| Formula | Space group | Theory | Calculated direct band gap [eV] |
|---|---|---|---|
| InAlGa4N6 | R3 | hybrid DFT (HSE06) | 3.014 |